Simulation summary

| formula | symmetry | theory | formation energy [eV/atom] |
|---|---|---|---|
| Mg2FeCoSi2 | Pmc2_1, #26 | r²SCAN | -0.21 |